Computed values

[r²SCAN] cubic HfCoNiAl [F-43m]: nearest-neighbour bond length d(Hf–Co) = 2.62 Å, nearest-neighbour bond length d(Ni–Al) = 2.62 Å
[r²SCAN] rhombohedral Na3Y3TeS8 [R-3m]: nearest-neighbour bond length d(Te–S) = 2.67 Å, nearest-neighbour bond length d(Y–S) = 2.74 Å, nearest-neighbour bond length d(Na–S) = 2.91 Å
[r²SCAN] Cs2TeF6 [P63mc]: nearest-neighbour bond length d(Te–F) = 1.98 Å, nearest-neighbour bond length d(Cs–F) = 3.01 Å
[r²SCAN] V14WCr [Cmmm]: nearest-neighbour bond length d(V–Cr) = 2.54 Å, nearest-neighbour spacing d(V–V) = 2.56 Å, nearest-neighbour bond length d(V–W) = 2.58 Å
[r2SCAN+U] monoclinic bismuth chromite (BiCrO3) [P21/c]: nearest-neighbour bond length d(Cr–O) = 1.93 Å, nearest-neighbour bond length d(Bi–O) = 2.09 Å
[r²SCAN] monoclinic Pd6Zn2Bi [C2/m]: nearest-neighbour bond length d(Pd–Zn) = 2.56 Å, nearest-neighbour bond length d(Pd–Bi) = 2.77 Å
[r²SCAN] rhombohedral LiPdF6 [R-3]: nearest-neighbour bond length d(Pd–F) = 1.88 Å, nearest-neighbour bond length d(Li–F) = 2.00 Å
[r2SCAN+rVV10] triclinic C12H9Cl2N3O4 [P-1]: nearest-neighbour bond length d(C–Cl) = 1.72 Å
[r²SCAN] cubic Ir3Ga7 [Im-3m]: nearest-neighbour bond length d(Ir–Ga) = 2.53 Å
[r²SCAN] CaPtGe2 [Cmcm]: nearest-neighbour spacing d(Ge–Ge) = 2.44 Å, nearest-neighbour bond length d(Pt–Ge) = 2.48 Å, nearest-neighbour bond length d(Ca–Ge) = 3.01 Å, nearest-neighbour bond length d(Ca–Pt) = 3.25 Å
[r²SCAN] hexagonal LaNi6Ge4 [P-6m2]: nearest-neighbour bond length d(Ni–Ge) = 2.38 Å, nearest-neighbour bond length d(La–Ge) = 3.01 Å
[r²SCAN] tetragonal MgPd3Au12 [P4/mmm]: nearest-neighbour spacing d(Au–Au) = 2.87 Å, nearest-neighbour bond length d(Pd–Au) = 2.87 Å, nearest-neighbour bond length d(Mg–Au) = 2.89 Å
[r2SCAN+rVV10] orthorhombic selenium monosulfide (SeS) [P212121]: nearest-neighbour bond length d(Se–S) = 2.17 Å
[r2SCAN+rVV10] SrSnBi2 [P4/mmm]: nearest-neighbour bond length d(Sn–Bi) = 3.47 Å, nearest-neighbour bond length d(Sr–Bi) = 3.47 Å
[r²SCAN] orthorhombic Mg2ZnAl [Amm2]: nearest-neighbour bond length d(Zn–Al) = 2.61 Å, nearest-neighbour bond length d(Mg–Zn) = 2.82 Å, nearest-neighbour bond length d(Mg–Al) = 2.89 Å
[r²SCAN] hexagonal V4C2PS [P-6m2]: nearest-neighbour bond length d(V–C) = 2.05 Å, nearest-neighbour bond length d(V–P) = 2.42 Å, nearest-neighbour bond length d(V–S) = 2.44 Å
[r²SCAN] tetragonal WCrIr2 [I4/mmm]: nearest-neighbour bond length d(Cr–Ir) = 2.71 Å, nearest-neighbour bond length d(W–Ir) = 2.71 Å
[r2SCAN+rVV10] Na2PuSnSe4 [P2/m]: nearest-neighbour bond length d(Sn–Se) = 2.86 Å, nearest-neighbour bond length d(Pu–Se) = 2.89 Å, nearest-neighbour bond length d(Na–Se) = 3.00 Å
[r²SCAN] orthorhombic Sc6Mg5Ga [Cmmm]: nearest-neighbour bond length d(Sc–Ga) = 2.96 Å, nearest-neighbour bond length d(Sc–Mg) = 3.02 Å
[r2SCAN+rVV10] tetragonal La5NSe4 [I4/mmm]: nearest-neighbour bond length d(La–N) = 2.43 Å, nearest-neighbour bond length d(La–Se) = 2.96 Å
[r²SCAN] monoclinic Co3RhSb4 [P2/m]: nearest-neighbour bond length d(Co–Sb) = 2.55 Å, nearest-neighbour bond length d(Co–Rh) = 2.64 Å
[r²SCAN] orthorhombic YMgScS4 [Imma]: nearest-neighbour bond length d(Mg–S) = 2.46 Å, nearest-neighbour bond length d(Sc–S) = 2.59 Å, nearest-neighbour bond length d(Y–S) = 2.71 Å
[r2SCAN+rVV10] tetragonal Cs5PtO2Se [P4/mmm]: nearest-neighbour bond length d(Pt–O) = 1.93 Å, nearest-neighbour bond length d(Cs–O) = 2.86 Å, nearest-neighbour bond length d(Cs–Se) = 3.87 Å
[r²SCAN] Ti3VRu4 [Pmmm]: nearest-neighbour bond length d(Ti–Ru) = 2.61 Å, nearest-neighbour bond length d(V–Ru) = 2.62 Å
[r²SCAN] hexagonal La3Mg3IrAu2 [P-62m]: nearest-neighbour bond length d(Mg–Ir) = 2.81 Å, nearest-neighbour bond length d(Mg–Au) = 3.02 Å, nearest-neighbour bond length d(La–Ir) = 3.03 Å
[r²SCAN] monoclinic Na3ZrV2S6 [C2/m]: nearest-neighbour bond length d(V–S) = 2.49 Å, nearest-neighbour bond length d(Zr–S) = 2.55 Å, nearest-neighbour bond length d(Na–S) = 2.80 Å
[r²SCAN] rhombohedral Y3Zn2Al7 [R-3m]: nearest-neighbour bond length d(Zn–Al) = 2.61 Å, nearest-neighbour spacing d(Al–Al) = 2.71 Å, nearest-neighbour bond length d(Y–Al) = 3.16 Å, nearest-neighbour bond length d(Y–Zn) = 3.19 Å
[r²SCAN] tetragonal LaRh2GeSi [I4mm]: nearest-neighbour bond length d(Rh–Si) = 2.38 Å, nearest-neighbour bond length d(Rh–Ge) = 2.49 Å, nearest-neighbour bond length d(La–Ge) = 3.22 Å
[r²SCAN] SrAg4Ga [Cmmm]: nearest-neighbour bond length d(Ag–Ga) = 2.72 Å, nearest-neighbour bond length d(Sr–Ag) = 3.27 Å
[r²SCAN] Ca2ScHfAs4 [P2/m]: nearest-neighbour bond length d(Hf–As) = 2.72 Å, nearest-neighbour bond length d(Sc–As) = 2.75 Å, nearest-neighbour bond length d(Ca–As) = 2.94 Å
[r2SCAN+rVV10] hexagonal BaAg3S3 [P63/m]: nearest-neighbour bond length d(Ag–S) = 2.43 Å, nearest-neighbour bond length d(Ba–S) = 3.19 Å
[r²SCAN] monoclinic CsCa(CO3)2 [C2/c]: nearest-neighbour bond length d(C–O) = 1.27 Å, nearest-neighbour bond length d(Ca–O) = 2.33 Å, nearest-neighbour bond length d(Cs–O) = 3.08 Å